DFT results

Ba2AlSi (Amm2); r2SCAN; G-modulus: 19 GPa; elastic modulus: 46 GPa
Pd3Bi2S2 (I2_13); r2SCAN+rVV10; G-modulus: 17 GPa; elastic modulus: 47 GPa
Cs2Zn3SnP4 (Ibam); r2SCAN; G-modulus: 21 GPa; elastic modulus: 52 GPa
BaMg4Si3 (P4/mmm); PBEsol; G-modulus: 43 GPa; elastic modulus: 103 GPa
CuAlSnS4 (Imma); r2SCAN+rVV10; G-modulus: 45 GPa; elastic modulus: 116 GPa
Hf6Zr3N (Cmc2_1); r2SCAN; G-modulus: 66 GPa; elastic modulus: 167 GPa
Y16ZnRu15O48 (P-1); r2SCAN; G-modulus: 71 GPa; elastic modulus: 190 GPa
Na2GeTeO6 (R3); r2SCAN; G-modulus: 49 GPa; elastic modulus: 126 GPa